Calculated properties

amorphous InGaZnO4 quenched at 270 K/ps, O atom (bonded to 1 In, 1 Ga and 1 Zn at 1.83 to 2.07 Å) (the higher in coupling of 2 such), melt-quench model no. 1, without defects by r2SCAN with semicore states (remark: such values missed their lab check; a learned potential made the glass; the sign means little, as η is near 1) => quadrupole coupling C_Q of ¹⁷O 4.88 MHz
amorphous InGaZnO_x (In/Ga/Zn molar ratio 1/3/6), O atom (bonded to 1 In, 1 Ga and 2 Zn; 3.00 Å from the defect) at an O vacancy (charge 0; the missing O was bonded to 1 In, 2 Ga and 1 Zn; nearest metals Ga at 1.6 Å, Ga at 1.7 Å, Zn at 1.8 Å, In at 2.8 Å and Ga at 3.2 Å) by r²SCAN (remark: such values missed their lab check; a learned potential made the glass) => quadrupole coupling C_Q of ¹⁷O 1.47 MHz, field-gradient asymmetry η 0.48
amorphous In-Ga-Zn oxide (In:Ga:Zn = 3:1:2), O atom (bonded to 2 In and 2 Zn; 3.21 Å from the defect) at an O vacancy (charge +2; the missing O was bonded to 3 In and 1 Zn; nearest metals In at 2.4 Å, In at 2.4 Å, In at 2.4 Å, Zn at 2.9 Å and In at 3.2 Å) by LAK on r2SCAN geometries (remark: such values missed their lab check; a learned potential made the glass) => quadrupole coupling C_Q of ¹⁷O -2.07 MHz
amorphous InGaZnO_x (In/Ga/Zn molar ratio 2/1/1), O atom (bonded to 3 In and 1 Ga; 3.21 Å from the defect) at interstitial H (charge +1; as a hydroxyl; nearest metals Zn at 2.3 Å, In at 2.6 Å, In at 2.7 Å, In at 2.9 Å and In at 2.9 Å) by LAK on r2SCAN geometries (remark: such values missed their lab check; a learned potential made the glass) => quadrupole coupling C_Q of ¹⁷O -3.32 MHz
amorphous InGaZnO_x (In/Ga/Zn molar ratio 1/3/2), O atom (bonded to 1 In, 1 Ga and 1 Zn; 2.50 Å from the defect) at interstitial H (charge -1; as H on metal; nearest metals In at 1.8 Å, Zn at 2.0 Å, In at 2.8 Å, Ga at 2.9 Å and Zn at 3.2 Å) by LAK on r2SCAN geometries (remark: such values missed their lab check; a learned potential made the glass; usually not the lowest form at this charge) => quadrupole coupling C_Q of ¹⁷O 5.16 MHz
amorphous oxide of In and Ga in the atomic ratio 3:1, O atom (bonded to 4 In; 3.74 Å from the defect) at an O vacancy (charge 0; the missing O was bonded to 3 In and 1 Ga; nearest metals In at 1.9 Å, In at 2.2 Å, In at 2.5 Å, Ga at 3.1 Å and Ga at 3.5 Å) by r²SCAN (remark: such values missed their lab check; a learned potential made the glass; it may ionize in a larger cell; includes a lasting rearrangement of the glass; the sign means little, as η is near 1) => quadrupole coupling C_Q of ¹⁷O 2.29 MHz, field-gradient asymmetry η 0.93
amorphous InGaZnO_x (In/Ga/Zn molar ratio 4/1/1), O atom (bonded to 2 In and 2 Zn; 2.66 Å from the defect) at interstitial H (charge +1; as a hydroxyl; nearest metals Zn at 2.4 Å, In at 2.5 Å, In at 2.6 Å, In at 2.7 Å and In at 2.7 Å) by LAK on r2SCAN geometries (remark: such values missed their lab check; a learned potential made the glass) => quadrupole coupling C_Q of ¹⁷O 2.26 MHz
amorphous oxide of In and Ga in the atomic ratio 1:1, O atom (bonded to 1 In and 2 Ga; 2.93 Å from the defect) at interstitial H (charge -1; as a hydroxyl; nearest metals Ga at 2.6 Å, In at 2.6 Å, In at 2.6 Å, In at 2.7 Å and In at 3.2 Å) by HSE06 on r2SCAN geometries (remark: such values missed their lab check; a learned potential made the glass; it may ionize in a larger cell; metals trap two of the electrons, and in HSE06 such forms are almost never as stable as charge +1) => quadrupole coupling C_Q of ¹⁷O 6.13 MHz
amorphous In-Ga-Zn oxide (In:Ga:Zn = 4:2:3), O atom (bonded to 1 In, 1 Ga and 1 Zn; 2.68 Å from the defect) at interstitial H (charge -1; as H on metal; nearest metals Zn at 1.6 Å, In at 2.1 Å, In at 2.9 Å, In at 3.0 Å and In at 3.1 Å) by LAK on r2SCAN geometries (remark: such values missed their lab check; a learned potential made the glass; usually not the lowest form at this charge) => quadrupole coupling C_Q of ¹⁷O 4.17 MHz
amorphous In-Ga-Zn oxide (In:Ga:Zn = 10:1:1), O atom (bonded to 3 In at 2.04 to 2.15 Å), defect-free, quenched sample 1 by r2SCAN with semicore states (remark: such values missed their lab check; a learned potential made the glass) => quadrupole coupling C_Q of ¹⁷O 4.47 MHz
amorphous oxide of In and Zn in the atomic ratio 1:1, O atom (bonded to 4 Zn; 3.41 Å from the defect) at interstitial H (charge +1; as a hydroxyl; nearest metals Zn at 2.4 Å, In at 2.5 Å, Zn at 2.6 Å, In at 2.6 Å and In at 2.7 Å) by HSE06 on r2SCAN geometries (remark: such values missed their lab check; a learned potential made the glass) => quadrupole coupling C_Q of ¹⁷O 2.61 MHz
amorphous In-Ga-Zn oxide (In:Ga:Zn = 2:2:1), O atom (bonded to 1 In and 2 Ga; to 2 In and 2 Ga without the defect; 3.44 Å from the defect) at interstitial H (charge -1; as a hydroxyl; nearest metals Ga at 2.3 Å, In at 2.7 Å, Ga at 2.9 Å, In at 2.9 Å and Ga at 2.9 Å) by r²SCAN (remark: such values missed their lab check; a learned potential made the glass; metals trap two of the electrons, and in HSE06 such forms are almost never as stable as charge +1) => quadrupole coupling C_Q of ¹⁷O -3.65 MHz, field-gradient asymmetry η 0.88
amorphous InGaZnO_x (In/Ga/Zn molar ratio 2/1/2), O atom (bonded to 2 Ga and 1 Zn; 3.07 Å from the defect) at an O vacancy holding two H (charge +2; as one H on metal and a hydroxyl; the missing O was bonded to 1 In, 1 Ga and 2 Zn; nearest metals Zn at 1.8 Å, Zn at 2.0 Å, Ga at 2.2 Å, In at 2.9 Å and Zn at 3.3 Å) by LAK on r2SCAN geometries (remark: such values missed their lab check; a learned potential made the glass) => quadrupole coupling C_Q of ¹⁷O 5.05 MHz
amorphous InGaZnO_x (In/Ga/Zn molar ratio 1/1/2), O atom (bonded to 2 In and 1 Ga; 3.72 Å from the defect) at interstitial H (charge +1; as a hydroxyl; nearest metals Ga at 2.4 Å, Zn at 2.5 Å, Zn at 2.6 Å, Zn at 2.8 Å and Ga at 2.9 Å) by r²SCAN (remark: such values missed their lab check; a learned potential made the glass; the sign means little, as η is near 1) => quadrupole coupling C_Q of ¹⁷O 4.06 MHz, field-gradient asymmetry η 1
amorphous oxide of Ga and Zn in the atomic ratio 1:2, O atom (bonded to 1 Ga and 3 Zn; to 1 Ga and 2 Zn without the defect; 3.31 Å from the defect) at an O vacancy holding two H (charge 0; as two H on metals; the missing O was bonded to 2 Ga and 1 Zn; nearest metals Ga at 1.8 Å, Zn at 2.0 Å, Zn at 2.5 Å, Zn at 2.6 Å and Zn at 3.5 Å) by HSE06 on r2SCAN geometries (remark: such values missed their lab check; a learned potential made the glass; includes a lasting rearrangement of the glass) => quadrupole coupling C_Q of ¹⁷O 4.38 MHz
amorphous InGaZnO_x (In/Ga/Zn molar ratio 1/2/1), O atom (neighbours Ga at 1.81 Å (which has 4 O), Ga at 1.89 Å (5 O), Zn at 2.07 Å (5 O), Zn at 2.43 Å (5 O); 2.55 Å from the defect) at an O vacancy holding one H (charge -1; as H on metal; the missing O was bonded to 1 In, 2 Ga and 1 Zn; nearest metals Ga at 1.6 Å, In at 1.8 Å, Ga at 2.1 Å, Zn at 2.6 Å and Zn at 3.6 Å) by r²SCAN (remark: such values missed their lab check; a learned potential made the glass; metals trap two of the electrons, and in HSE06 such forms are almost never as stable as charge +1) => quadrupole coupling C_Q of ¹⁷O -4.70 MHz, field-gradient asymmetry η 0.85
amorphous InGaZnO_x (In/Ga/Zn molar ratio 5/1/3), O atom (bonded to 2 In, 1 Ga and 1 Zn at 1.89 to 2.27 Å), melt-quench model no. 3, without defects by r2SCAN with semicore states (remark: such values missed their lab check; a learned potential made the glass) => quadrupole coupling C_Q of ¹⁷O 2.02 MHz
amorphous oxide of In and Zn in the atomic ratio 1:2, O atom (bonded to 1 In and 3 Zn; 3.56 Å from the defect) at interstitial H (charge +1; as a hydroxyl; nearest metals Zn at 2.4 Å, Zn at 2.6 Å, Zn at 2.6 Å, In at 2.7 Å and Zn at 2.8 Å) by HSE06 on r2SCAN geometries (remark: such values missed their lab check; a learned potential made the glass) => quadrupole coupling C_Q of ¹⁷O 3.16 MHz
amorphous InGaZnO_x (In/Ga/Zn molar ratio 3/2/1), O atom (bonded to 2 In and 2 Ga at 1.86 to 2.51 Å), melt-quench model no. 1, without defects by r²SCAN (remark: such values missed their lab check; a learned potential made the glass) => quadrupole coupling C_Q of ¹⁷O 3.62 MHz, field-gradient asymmetry η 0.47
amorphous oxide of In and Zn in the atomic ratio 1:3, O atom (bonded to 4 Zn; 3.34 Å from the defect) (the lower in coupling of 2 such) at an O vacancy (charge 0; the missing O was bonded to 1 In and 3 Zn; nearest metals Zn at 1.7 Å, Zn at 1.8 Å, In at 2.0 Å, Zn at 2.4 Å and In at 3.3 Å) by HSE06 on r2SCAN geometries (remark: such values missed their lab check; a learned potential made the glass; the sign means little, as η is near 1) => quadrupole coupling C_Q of ¹⁷O -1.15 MHz